Computed values

Calculations on the gas-phase reaction SnMe3(NMe2) → SnMe3 + NMe2 with a collision-limit estimate on ωB97M(2)//PBE0-D3(BJ) (remark: not checked against measurements) yield an upper-limit estimate of log10(k<sub>∞</sub> / s⁻¹) at T = 200 °C of -10.9, an upper-limit estimate of log10(k<sub>∞</sub> / s⁻¹) at T = 300 °C of -5.6 and an upper-limit estimate of log10(k<sub>∞</sub> / s⁻¹) at T = 400 °C of -2.0. Calculations on interstitial N in β-Ga2O3 (space group C2/m) (charge +2, spin 1/2, about C1 symmetry, nucleus: O with 1 N at 1.35 Å and 2 Ga at 2.00 to 2.21 Å, 1.35 Å from the atom with the most spin) with hybrid DFT (HSE06) yield a p-orbital spin population in the atom's PAW sphere of 0.104 electrons. Calculations on one Al atom on free-standing monolayer 1H-MoS2 with two S vacancies, one in each face and as close as they can be, at 6% biaxial tension with rev-vdW-DF2 on r2SCAN+rVV10 geometries (remark: the same calculation in r2SCAN+rVV10 missed its lab check) yield a binding strength at the deepest site, measured from the isolated atom (positive if bound) of 4.03 eV, a relative energy of the permeation transition state (reference: isolated atom) of -2.88 eV, a relative energy of the deepest site (zero: adatom on pristine sheet) of -1.72 eV and an E<sub>TS</sub> for penetration vs. adatom on the pristine sheet of -0.57 eV. With HSE06 ΔSCF on r2SCAN+rVV10 geometries, we obtain for a surface Ge atom (bonded to H, Si and Ge, and to Al of the adsorbate; 0.2 Å above the adsorbate-free surface's top heavy atom) beside reacted AlMe3 (split into C2H6Al (on Ge) and CH3 (on Si)) on Si<sub>0.5</sub>Ge<sub>0.5</sub>(100)-(2×1) slab whose dimer atoms each carry one H (coverage 0.82 per nm²) (remark: its lab check passed, but had no case like this; one random arrangement of the alloy; a 3p hole stands in for the 3d one; other products may be lower) a Ge 3d5/2 BE (vs. E<sub>vac</sub> of the adsorbate-free surface, one-point calibration to experiment) of 33.52 eV and a germanium 3d5/2 core-electron binding energy shift (ΔCEBE) from the same level in the substrate of -0.17 eV. With DFT (LDA), we obtain for perovskite SrTiO<sub>3</sub> with 2 Sr replaced by Ba in a supercell of 8 formula units (one quasi-random cell, stress-free, space group Cm, pseudocubic axes a ≤ b ≤ c, single domain at 0 K and fixed strain) (remark: the same calculation in r2SCAN+rVV10 missed its lab check; seems to include a switch that may be irreversible; the cell is polar, so this may be a frozen ferroelectric's response; its symmetry isn't settled; omits the quantum motion that keeps real SrTiO3 non-polar) a dielectric constant along a between fields of ±1 MV/cm of 234, a P(1 MV/cm) − P(0) along a in the stiffer sense of 14.26 μC/cm², an energy storage density at 1 MV/cm along the a axis, in the stiffer sense of 5.18 J/cm³, an induced polarization P<sub>ind</sub> (1 MV/cm, E ∥ a, softer sense) of 26.94 μC/cm² and a stored energy density at 1 MV/cm along a (softer field polarity) of 4.95 J/cm³. With PBE0-D3(BJ)//ωB97X-D3(BJ), we obtain for the W(CO)<sub>5</sub>···H<sub>2</sub>O precursor complex on the gas-phase oxidative-addition pathway to WH(OH)(CO)<sub>5</sub> (singlet) (remark: not checked against measurements) an enthalpy at 298 K with respect to the infinitely separated reactants of -84.7 kJ/mol. With PBE0-D3(BJ)//ωB97X-D3(BJ), we obtain for the gas-phase dissociation CF3CHO → CF3 + HCO (parent molecule: trifluoroacetaldehyde) (remark: not checked against measurements) a BDE(0 K) of 3.38 eV. Calculations on the reaction OH* + benzotriazole → C6H4N3* + H2O on amorphous Al<sub>2</sub>O<sub>3</sub> with 7.2 OH per 100 Å² of surface (1.11 nm² cell) with r2SCAN+rVV10 (remark: this method missed its lab check on barriers; a higher saddle may lie on the way; includes a surface proton's move; one patch of a glass that a learned potential made; other bonds change too; the slab has a lower form) yield an activation barrier from the adsorbed state of 0.54 eV. Calculations on the gas-phase dissociative ionization e⁻ + SiF2(NEt2) → SiF2 + NEt2⁺ (rearranged) + 2 e⁻ with PBE0-D3(BJ)//ωB97X-D3(BJ) (remark: not checked against measurements) yield a thermochemical threshold E<sub>th</sub>(0 K) of 7.25 eV. Calculations on a Si atom (in ClHSi; bonded to H and Cl, and to O and Ru of the surface) of reacted SiH2Cl2 (split into ClHSi (on O and Ru), H (on Ru) and Cl (on Ru)) on (2×2)-O_hcp/Ru(0001) at θ_O = 0.25 (coverage 0.99 per nm²) with r2SCAN ΔSCF on r2SCAN+rVV10 geometries (remark: its lab check passed, but had no case like this; other products may be lower) yield a Si 2p3/2 binding energy (referenced to the Fermi level, calibrated to one measured line) of 100.43 eV. Calculations on hexagonal AlN (space group P6<sub>3</sub>mc, #186) (wurtzite structure, under a constant hydrostatic pressure of 8 GPa, in tension along [2-1-10], other stresses relaxed, stress and strain counted from the hydrostatic state) with DFT (r2SCAN) yield a bond distance r_Al–N (bond with the largest elongation, ε<sub>tensile</sub> = 12.5%) of 1.929 Å, a bond distance r_Al–N (bond with the largest elongation, ε<sub>tensile</sub> = 13.8%) of 1.932 Å, a bond distance r_Al–N (bond with the largest elongation, ε<sub>tensile</sub> = 14.4%) of 1.933 Å and a bond distance r_Al–N (bond with the largest elongation, ε<sub>tensile</sub> = 14.7%) of 1.932 Å. Calculations on bare m-HfO<sub>2</sub>(001) + 11.4 HCl(ads)/nm² in a rearranged geometry (1.05 nm² cell) with r2SCAN+rVV10 (remark: a rebuilt layer, which a real surface needn't reach) yield an E<sub>HOMO</sub> of the slab's top half (vs. vacuum level) of -8.25 eV and a LUMO energy of the top half of the slab with respect to the vacuum level of -3.61 eV. Calculations on the reaction W(CH3C(CH2)(CH3)N)((CH3)3CN)(N(CH3)2)2* → W((CH3)3CN)(N(CH3)2)2* + CH3C(CH2)(CH3)N* on Si-terminated tetragonal WSi2(112) with r2SCAN+rVV10//rev-vdW-DF2 (remark: this method puts whole depositions too far uphill) yield a reaction energy E<sub>rxn</sub>, non-interacting separate adsorbates of -1.23 eV. With hybrid DFT (HSE06), we obtain for the complex formed by substitutional carbon on the silicon site and substitutional gallium on the silicon site (CSi–GaSi) in low quartz (SiO<sub>2</sub>) (charge 0, spin 1/2, about C1 symmetry, nucleus: Si with 4 O at 1.61 to 1.62 Å, 3.52 Å from the atom with the most spin) (remark: the isotropic part lacks core polarization) a ²⁹Si principal hyperfine coupling constant (smallest in magnitude) of 0.87 MHz, a ²⁹Si hyperfine parameter A<sub>2</sub> (principal values ordered by magnitude) of 2.09 MHz and a ²⁹Si HF tensor principal value A<sub>ii</sub> (largest in magnitude) of 2.20 MHz. With harmonic transition-state theory on rev-vdW-DF2, we obtain for the surface reaction CCCC_ads → CCC_ads + C<sub>ads</sub> at the Ni/Si-terminated (111) surface of NiSi (remark: this method missed its lab check on barriers; the saddle has no imaginary mode on a rigid slab; the surface itself rearranges; the barrier may be too low, as DFT didn't follow the whole path; the barrier may be far too high, as the path may not begin at the reactant's lowest pose) a 200 °C forward rate constant, log10(k/s⁻¹) of -4.0, a 300 °C forward rate constant, log10(k/s⁻¹) of -1.0 and a 400 °C forward rate constant, log10(k/s⁻¹) of 1.1. Calculations on a neutral Ge atom on Al's site in clean (10-10)-oriented AlN surface (1.23 nm² cell) with rev-vdW-DF2//r2SCAN+rVV10 (remark: r2SCAN+rVV10 missed its lab check) yield a surface segregation energy referenced to layer 6, negative if favored of -1.84 eV, a total-energy difference E<sub>2nd</sub> layer − E<sub>6th</sub> layer of -0.94 eV, an E(layer 3) − E(layer 6) of -0.36 eV and an energy of the atom in the fourth layer relative to the sixth layer of -0.37 eV. Calculations on gaseous Ga(NH2)2⁺ (singlet, cation of: diamidogallium) with ωB97X-D3(BJ) yield a central atom–ligand distance d(Ga–N) of 1.737 Å and a bond angle ∠(N–Ga–N) of 180 °. With rev-vdW-DF2, we obtain for the decomposition of surface-bound SiH<sub>2</sub>Cl<sub>2</sub> to surface-bound SiHCl<sub>2</sub> and hydrogen adatom on W(110) (remark: not checked against measurements) a reaction energy E<sub>rxn</sub>, non-interacting separate adsorbates of -0.22 eV. With r2SCAN+rVV10, we obtain for the 180° domain wall on the (10-10) plane in wurtzite Al<sub>0.167</sub>Sc<sub>0.417</sub>Ga<sub>0.417</sub>N (the zigzag inversion boundary IDB*, one random arrangement of 216 sites) a mean bond distance around Sc atoms in the domain interior of 2.081 Å, a mean bond distance around Al atoms in the domain interior of 1.913 Å, a mean bond distance around Ga atoms in the domain interior of 1.967 Å, a mean bond length of Sc at the wall of 2.078 Å, a mean bond length of Al at the wall of 1.912 Å and a mean bond length of Ga at the wall of 1.963 Å. Calculations on the reaction MoO<sub>2</sub>Cl<sub>2</sub>* + H* → MoO<sub>2</sub>Cl* + HCl* on the Mo(110) surface with harmonic transition-state theory on optB88-vdW//rev-vdW-DF2 (remark: the same calculation in rev-vdW-DF2 missed its lab check on barriers; probably too high; only an estimate, as no saddle converged) yield a log10(k<sub>f</sub>/s⁻¹) at 200 °C, per site at unit coverages of -11.3, a log10(k<sub>f</sub>/s⁻¹) at 300 °C, per site at unit coverages of -6.7, a log10(k<sub>f</sub>/s⁻¹) at 400 °C, per site at unit coverages of -3.5 and a log10 of the reverse rate coefficient in s⁻¹ per surface site at 300 °C, for unit coverages of the reacting species of 9.7. Calculations on an In atom (bonded to 5 O; 2.59 Å from the defect) at an O vacancy holding two H (charge +2; as one H on metal and a hydroxyl; the missing O was bonded to 2 In and 1 Ga; nearest metals Ga at 1.8 Å, In at 2.1 Å, In at 3.0 Å, Ga at 3.7 Å and Ga at 3.7 Å) in a-InGaZnO<sub>4</sub> with DFT (r2SCAN) (remark: such values missed their lab check, which had only other elements; a learned potential made the glass) yield a QCC C_Q for In-115 of 248 MHz and an asymmetry η<sub>Q</sub> of the quadrupole coupling tensor of 0.14. With LAK on r2SCAN geometries, we obtain for an O atom (bonded to 4 In at 2.11 to 2.32 Å) in non-crystalline In–Ga–Zn oxide with [In]:[Ga]:[Zn] = 2:1:1 (defect-free, quenched sample 4) (remark: such values missed their lab check; a learned potential made the glass) an oxygen-17 quadrupolar coupling C_Q of 3.74 MHz. With harmonic transition-state theory on r2SCAN+rVV10//rev-vdW-DF2, we obtain for the reaction CH3CHCH* → CH2CHCH* + H* on Al/Co-terminated CoAl(110) (remark: the same calculation in rev-vdW-DF2 missed its lab check on barriers; the energy of spin polarization is rev-vdW-DF2's; the slab's lower magnetic state isn't used) a 200 °C forward rate constant, log10(k/s⁻¹) of 3.8, a 300 °C forward rate constant, log10(k/s⁻¹) of 5.3, a 400 °C forward rate constant, log10(k/s⁻¹) of 6.4 and a log10 of the reverse rate coefficient in s⁻¹ per surface site at 300 °C, for unit coverages of the reacting species of 3.0. With RPBE//rev-vdW-DF2, we obtain for the reaction Ti(N(CH3)2)2(Cp)* → Ti(N(CH3)2)2* + (Cp)* on Si-terminated C49-TiSi2(021) (axes a < c < b) (remark: only an estimate, as no saddle converged) a transition-state energy relative to the adsorbed reactant of 1.15 eV.